Calculated properties

We ran HSE06-D3(BJ)//r2SCAN+rVV10 on the reaction MoF6 → MoF5* + F* at a full inhibitor layer of bis(dimethylamino)dimethylsilane (bound by SiMe2(NMe2)2 + H* → SiC4H12N* + C2H7N; 2.1 per nm²), less one molecule per cell, on a-SiO2 slab with 4.1 surface OH per nm² (1.45 nm² supercell) (remark: not checked against measurements; its electronic state is in doubt; one patch of a glass that a learned potential made; the reference layer relaxed to a lower form; the slab has a lower form) and found that its ETS − EIS, with the adsorbed state as initial state (IS) is 1.89 eV.
When the reaction NH2* + H* → NH3(g) (recombinative desorption) at two neighbouring top atoms (Al-NH2 and Al-H) on otherwise H-covered AlN(0001) (H on three top atoms in four, 1.00 nm² cell) is calculated with RPBE//r2SCAN+rVV10 (remark: r2SCAN+rVV10 missed its lab check on barriers; the path was followed in a higher electronic state; the surface rearranged as it relaxed), the Ea is 2.33 eV, the activation barrier for the reverse reaction, starting from the adsorbed products is 0.63 eV and the overall energy barrier including desorption (largest rise from any state to a subsequent one) is 3.31 eV.
When the reaction SiMe2(NMe2)2 → SiMe2(NMe2)* + NMe2* (dissociative adsorption) on clean (0001) facet of α-phase Al2O3 (1.37 nm² surface cell) is calculated with rev-vdW-DF2//r2SCAN+rVV10 (remark: r2SCAN+rVV10 missed its lab check on barriers), the surface reaction barrier from the adsorbed reactant, E_act is 0.42 eV, the ΔETS with reactants at infinite separation as reference is -1.80 eV and the ΔE‡_rev is 0.60 eV.
We ran rev-vdW-DF2//r2SCAN+rVV10 on the reaction AsH2* → AsH* + H* (decomposition of an adsorbed fragment; the group's H moves to a surface Si atom that is two bonds from its site, and its As atom bonds to a surface Si atom that is two bonds from its site) at the two atoms of one dimer (Si-AsH2 and Si-H) on Si(001)-(2×1) with no spectator adsorbates around the reaction site (2.36 nm² surface cell) (remark: r2SCAN+rVV10 missed its lab check on barriers; a bare dimer is flat rather than buckled in some state; a spin crossing wasn't calculated) and found that its Ea is 0.89 eV.
We ran rev-vdW-DF2//r2SCAN+rVV10 on the etch step HCl(g) → Cl (on 1 Al and 2 Ni) + H (on 1 Al and 1 Ni) (HCl breaking its H-Cl bond) on clean NiAl(110) (0.92 nm² surface cell) (remark: not checked against measurements) and found that its forward activation barrier starting from the adsorbed reactant is 0.13 eV, its saddle-point energy relative to the separated reactants is -0.10 eV and its activation barrier in the reverse direction is 1.03 eV.
When the reaction Cl* + H* → HCl(g) (recombinative desorption) at neighbouring atoms of two dimers in one row (Ge-Cl and Ge-H) on otherwise H-covered Ge(001)-(2×1) with an in-plane strain of −3.0% (2.41 nm² surface cell) is calculated with r2SCAN+rVV10 (remark: this method missed its lab check on barriers; a lower path may exist; the saddle may be that of another motion), the Ea is 2.04 eV, the Ea,rev (from adsorbed products) is 0.01 eV and the overall energy barrier including desorption (largest rise from any state to a later one) is 2.35 eV.
We ran r2SCAN+rVV10 on the reaction NH3(g) → NH2* + H* (dissociative adsorption; NH2 goes to the Si atom and H to the Ge atom) at the two atoms of one dimer (bare Si and bare Ge) on otherwise H-covered Si(001) with a (2×1) reconstruction (2.36 nm² surface cell) (remark: this method missed its lab check on barriers) and found that its surface reaction barrier from the adsorbed reactant, E_act is 0.97 eV, its ΔETS with reactants at infinite separation as reference is -0.50 eV and its ΔE‡_rev is 1.59 eV.
When the reaction N-Ta(NtBu)(NEt2)2* + NH3 → N-Ta(NtBu)(NH2)(NEt2)* + HNEt2 (co-reactant's ligand exchange; following N-H* + Ta(NtBu)(NEt2)3 → N-Ta(NtBu)(NEt2)2* + HNEt2; the grafted Ta is bonded to one NH of the surface) on β-Si3N4(0001) surface with 6.0 NH2/nm² and 6.0 NH/nm² (1.50 nm² surface cell) is calculated with HSE06-D3(BJ)//r2SCAN+rVV10 (remark: r2SCAN+rVV10 missed its lab check on barriers), the surface reaction barrier from the adsorbed reactant, E_act is 1.07 eV, the ΔETS with reactants at infinite separation as reference is 0.55 eV, the Ea,rev (from adsorbed products) is 0.36 eV and the overall energy barrier including desorption (largest rise from any state to a later one) is 1.07 eV.
We ran optB88-vdW//r2SCAN+rVV10 on the reaction Mo(PhEt)2 → Mo(PhEt)* + PhEt* (Mo(PhEt)2 = bis(ethylbenzene)molybdenum) on clean (111) facet of Pt (1.07 nm² supercell) (remark: r2SCAN+rVV10 missed its lab check on barriers; crowded by its periodic images; from a constrained structure, not a true saddle; its electronic state is in doubt; the adsorbed molecule has a nearly broken bond) and found that its ETS − EIS, with the adsorbed state as initial state (IS) is 0.28 eV.
When the reaction [C2H3O2]* + MoCl5 → Cl* + [C2H3O2]MoCl4* at a full inhibitor layer of acetic acid (bound by AcOH → C2H3O2* + ½ H2; 5.6 per nm²) on clean TiN(100) (1.78 nm² supercell) is calculated with rev-vdW-DF2//r2SCAN+rVV10 (remark: not checked against measurements; from a constrained structure, not a true saddle; the adsorbed precursor is ionized, so this holds only at about one per cell), the ETS − EIS, with the adsorbed state as initial state (IS) is 0.89 eV.
When the reaction Hf-O + H2O → Hf-OH + H-O of one molecule with one Hf-O bond in amorphous-phase HfSiO4 (for the bond with the lowest-lying transition state identified) is calculated with PBE0-D3(BJ) on r2SCAN+rVV10 geometries (remark: barely checked against measurements; a learned potential made the glass; probably about 0.2 eV too low, to judge by coupled cluster on molecules; the search is unsure in glasses with a metal; the molecule may have easier ways to react; the attacked bond doesn't fully break), the ETS − E(lowest state of the molecule beside the bond) is 0.48 eV.
When the etch step CHF3(g) → CHF2 (on 1 O) + F (on 2 In) (CHF3 breaking its C-F bond) on clean bixbyite In2O3(111) surface (1.78 nm² surface cell) is calculated with RPBE//r2SCAN+rVV10 (remark: not checked against measurements), the E(TS) − E(adsorbed reactants) is 1.72 eV, the saddle-point energy relative to the separated-reactant asymptote is 1.76 eV, the backward activation energy Ea,b is 3.00 eV and the Ea,overall (largest value of later-state energy minus earlier-state energy) is 1.76 eV.
When the reaction O-H* + MgCp2 → O-Mg(C5H5)* + CpH (first ligand exchange) on hydroxylated MgO(111), 13.1 bridging OH/nm² (0.91 nm² surface cell) is calculated with HSE06-D3(BJ)//r2SCAN+rVV10 (remark: r2SCAN+rVV10 missed its lab check on barriers; a higher saddle may lie on the way; crowded by its periodic images), the surface reaction barrier from the adsorbed reactant, E_act is 0.99 eV, the ΔETS with reactants at infinite separation as reference is -0.97 eV, the Ea,rev (from adsorbed products) is 0.55 eV and the overall energy barrier including desorption (largest rise from any state to a later one) is 0.99 eV.
We ran rev-vdW-DF2//r2SCAN+rVV10 on the reaction SiHCl3(g) → SiHCl2* + Cl* (dissociative adsorption; SiHCl2 goes to the P atom and Cl to the Si atom) at the two atoms of one dimer (bare Si and bare P) on otherwise H-covered Si(001) with a (2×1) reconstruction (2.36 nm² surface cell) (remark: r2SCAN+rVV10 missed its lab check on barriers; the saddle covers only part of the step) and found that its surface reaction barrier from the adsorbed reactant, E_act is 0.54 eV, its ΔETS with reactants at infinite separation as reference is 0.17 eV, its ΔE‡_rev is 0.90 eV and its overall kinetic barrier (largest cumulative energy climb between any state and a later one) is 0.54 eV.
We ran optB88-vdW//r2SCAN+rVV10 on the reaction Zr(NMe2)4 → C8H23N4Zr* + H* (by C-H scission; Zr(NMe2)4 = tetrakis(dimethylamido)zirconium) on clean (110) facet of W (1.13 nm² supercell) (remark: r2SCAN+rVV10 missed its lab check on barriers) and found that its ETS − EIS, with the adsorbed state as initial state (IS) is 0.43 eV and its ΔE‡ relative to the separated reactants is -3.09 eV.
We ran rev-vdW-DF2//r2SCAN+rVV10 on the etch step *HfCl3 + HF(g) → *HfCl3-F + H (on 1 O) (HF splitting its H-F bond) on chlorinated m-HfO2(-111) with Cl coverages of 2.3 nm⁻² terminal and 6.9 nm⁻² bridging (1.31 nm² surface cell) (remark: not checked against measurements; includes the strain of a crowded layer) and found that its forward activation barrier starting from the adsorbed reactant is 1.07 eV, its saddle-point energy relative to the separated reactants is 0.75 eV and its activation barrier in the reverse direction is 0.34 eV.